DFT results

Formula & Space group & System & Theory & Result \\
\hline
Si2H2Cl4 & P21/c & at 4 GPa & LDA & cell volume per atom 17.0 Å³/atom \\
GaCu3 & No. 225 & - & OFR2 & cell volume per atom 12.0 Å³/atom \\
lead(II) iodide & - & sheet, biaxial in-plane strain ε = +0.5% & WC & computed energy gap 2.41 eV \\
Al2Ni2TaGe & No. 139 & - & GGA-PBEsol & ΔE_f -0.42 eV/atom \\